DFT results

compound  space group  case  theory  remark  ionization potential [eV]
(20-25) Pb3Na2Br8 surface  R-3m  -  r2SCAN+rVV10  -  6.4
(011) Ho2TeS2 surface  Immm  -  r²SCAN  4f levels left out  5.9
(110) CdTl2GeTe4 surface  I-42m  -  r²SCAN  -  4.6
(001) ordered Mg0.5Hg0.5S surface  P-4m2  -  r²SCAN  -  6.3
(110) boron nitride surface  F-43m  -  r²SCAN  -  6.1
Ca5ZnO6  C2  (101) surface  r2SCAN+rVV10  -  4.1
CrSiSe3  R-3  (0001) surface  r2SCAN+rVV10  -  6.0
HfZr2Se6  P-3m1  (0001) surface  r²SCAN  -  6.0